DFT (PBEsol) run on Sn interface diffusion at the Cu(111) ∥ Ti(0001) CSL interface, matched at 4:3 surface cells, rotated by 30°, Ti strained by -0.6% and -0.6% (remark: the same calculation in r2SCAN missed its lab check; an idealized interface) finished: ΔE for moving the solute from its most stable bulk Cu site to the segregation site (negative = downhill) = -0.27 eV